We ran HSE06 on C2 F6 O1 in C2 and found that its calculated energy band gap is 10.90 eV.

When Fe2 Nb1 Rh3 in P4mm is calculated with r²SCAN (remark: the magnetic order is undecided), the magnetic moment is 0.95 Bohr magnetons per atom.